{"compound": "orthorhombic Ag₂GeSe₂S", "space_group": "Cmc2₁", "system": "neutral Ag monovacancy (V_{Ag})", "method": "r²SCAN+rVV10", "M_tot(with vacancy) − M_tot(pristine) [μ_B]": 0.00}
{"compound": "monoclinic LaAgC₂O₆", "space_group": "C2/c", "system": "neutral O monovacancy (V_{O})", "method": "HSE06", "M_tot(with vacancy) − M_tot(pristine) [μ_B]": 0.00}
{"compound": "orthorhombic VCuK₂Se₄", "space_group": "Fddd", "system": "neutral Cu monovacancy (v_{Cu})", "method": "r2SCAN", "M_tot(with vacancy) − M_tot(pristine) [μ_B]": 0.00}
{"compound": "thortveitite-type Sc₂Si₂O₇", "system": "neutral O monovacancy (V_{O})", "method": "HSE06", "M_tot(with vacancy) − M_tot(pristine) [μ_B]": 0.00}
{"compound": "PdAs2O6", "space_group": "P-31m", "system": "neutral O vacancy", "method": "r2SCAN", "M_tot(with vacancy) − M_tot(pristine) [μ_B]": 0.00}
{"compound": "trigonal Cd₂CaP₂", "space_group": "P3̄m1", "system": "neutral Cd monovacancy (V_{Cd})", "method": "r2SCAN", "M_tot(with vacancy) − M_tot(pristine) [μ_B]": 0.00}
{"compound": "CoSO4·H2O", "space_group": "C2/c", "system": "neutral O vacancy", "method": "r²SCAN+U", "M_tot(with vacancy) − M_tot(pristine) [μ_B]": 0.00}
{"compound": "monoclinic BiSb₃F₂₀", "space_group": "C2", "system": "neutral Bi monovacancy (V_{Bi})", "method": "r²SCAN+rVV10", "M_tot(with vacancy) − M_tot(pristine) [μ_B]": 1}
{"compound": "K2TeSe3", "space_group": "P21/c", "system": "neutral Se vacancy", "method": "r2SCAN", "M_tot(with vacancy) − M_tot(pristine) [μ_B]": 0.00}
{"compound": "rhombohedral NiNaAsO₄", "space_group": "R3̄", "system": "neutral O monovacancy (V_{O})", "method": "PBEsol", "M_tot(with vacancy) − M_tot(pristine) [μ_B]": 0.00}
{"compound": "orthorhombic SnNiMgO₄", "space_group": "Imma", "system": "neutral O monovacancy (V_{O})", "method": "r2SCAN", "M_tot(with vacancy) − M_tot(pristine) [μ_B]": 0.00}
{"compound": "monoclinic Zn₂K₂Se₃", "space_group": "C2/c", "system": "neutral Se monovacancy (V_{Se})", "method": "r²SCAN+rVV10", "M_tot(with vacancy) − M_tot(pristine) [μ_B]": 0.00}
{"compound": "monoclinic PdY₅Se₄", "space_group": "C2/m", "system": "neutral Se monovacancy (V_{Se})", "method": "r2SCAN", "M_tot(with vacancy) − M_tot(pristine) [μ_B]": 0.00}
{"compound": "LiCo2Ni5", "space_group": "Fmm2", "system": "neutral Ni vacancy", "method": "r2SCAN", "M_tot(with vacancy) − M_tot(pristine) [μ_B]": -0.63}
{"compound": "Zr3Al2N", "space_group": "P4132", "system": "neutral N vacancy", "method": "r2SCAN", "M_tot(with vacancy) − M_tot(pristine) [μ_B]": -0.16}
{"compound": "tetragonal Pt₉HfHo₂", "space_group": "P4/mmm", "system": "neutral Hf monovacancy (V_{Hf})", "method": "r2SCAN", "remark": "4f moments left out", "M_tot(with vacancy) − M_tot(pristine) [μ_B]": 0.00}
{"compound": "Heusler MnRu₂Ge", "system": "neutral Mn monovacancy (V_{Mn})", "method": "r2SCAN", "M_tot(with vacancy) − M_tot(pristine) [μ_B]": 3.43}
{"compound": "ordered inverse spinel Ga₂MgO₄", "space_group": "P4₁22", "system": "neutral O monovacancy (V_{O})", "method": "HSE06", "M_tot(with vacancy) − M_tot(pristine) [μ_B]": 0.00}
{"compound": "Cs2CoSiO4", "space_group": "Cmc21", "system": "neutral O vacancy", "method": "r²SCAN+U", "M_tot(with vacancy) − M_tot(pristine) [μ_B]": 0.00}
{"compound": "orthorhombic AlTa₃N", "space_group": "Cmcm", "system": "neutral N monovacancy (V_{N})", "method": "r2SCAN", "M_tot(with vacancy) − M_tot(pristine) [μ_B]": 0.00}
{"compound": "tetragonal TaCuAg₂Te₄", "space_group": "P4̄2m", "system": "neutral Te monovacancy (V_{Te})", "method": "r2SCAN", "M_tot(with vacancy) − M_tot(pristine) [μ_B]": 0.00}
{"compound": "orthorhombic ZrCl₄", "space_group": "Pca2₁", "system": "neutral Zr monovacancy (V_{Zr})", "method": "r²SCAN+rVV10", "M_tot(with vacancy) − M_tot(pristine) [μ_B]": 0.00}
{"compound": "La2CdSe4", "space_group": "Fd-3m", "system": "neutral Se vacancy", "method": "r²SCAN+rVV10", "remark": "unsure", "M_tot(with vacancy) − M_tot(pristine) [μ_B]": 0.00}
{"compound": "inverse trirutile WV₂O₆", "system": "neutral O monovacancy (v_{O})", "method": "r2SCAN", "M_tot(with vacancy) − M_tot(pristine) [μ_B]": 0.00}
{"compound": "orthorhombic VAlCa₂O₅", "space_group": "Ima2", "system": "neutral O monovacancy (v_{O})", "method": "r2SCAN", "M_tot(with vacancy) − M_tot(pristine) [μ_B]": 0.00}
{"compound": "monoclinic In₅As₃S₃", "space_group": "Cm", "system": "neutral In monovacancy (V_{In})", "method": "r²SCAN+rVV10", "M_tot(with vacancy) − M_tot(pristine) [μ_B]": 1}
{"compound": "orthorhombic CrHoO₃", "space_group": "Pnma", "system": "neutral O monovacancy (V_{O})", "method": "r²SCANh", "remark": "4f moments left out", "M_tot(with vacancy) − M_tot(pristine) [μ_B]": 0.00}
{"compound": "rhombohedral LaNaSe₂", "space_group": "R3̄m", "system": "neutral La monovacancy (V_{La})", "method": "r²SCAN+rVV10", "M_tot(with vacancy) − M_tot(pristine) [μ_B]": 1}
{"compound": "cubic CdSc₃N", "space_group": "Pm3̄m", "system": "neutral N monovacancy (V_{N})", "method": "r2SCAN", "M_tot(with vacancy) − M_tot(pristine) [μ_B]": 0.00}
{"compound": "hexagonal Er₅Ge₃N", "space_group": "P6₃/mcm", "system": "neutral N monovacancy (V_{N})", "method": "r2SCAN", "remark": "4f moments left out", "M_tot(with vacancy) − M_tot(pristine) [μ_B]": 0.00}
{"compound": "YTiNbO6", "space_group": "Pna21", "system": "neutral O vacancy", "method": "r²SCAN+U", "M_tot(with vacancy) − M_tot(pristine) [μ_B]": 2}
{"compound": "tetragonal AgNaO", "space_group": "I4/mmm", "system": "neutral O monovacancy (V_{O})", "method": "r2SCAN", "M_tot(with vacancy) − M_tot(pristine) [μ_B]": 0.00}